First-principles data

formula & space group & system & theory & remark & result \\
\hline
ZnSn$_3$O$_4$ & - & freestanding sheet & DFT (PBE) & doubtful & valence band maximum below the vacuum level 5.08 eV \\
calcite-type VBO3 & R-3c & - & DFT (PBEsol) & without LO-TO splitting & highest-frequency Γ mode without LO–TO splitting 1181 cm-1 \\